Simulation summary

| Formula | Symmetry | Theory | Remark | Formation energy [eV/atom] |
|---|---|---|---|---|
| Y2TiAl9 | P-3m1 | HSE06 hybrid DFT | doubtful: it includes the strain energy of another functional's geometry | -0.44 |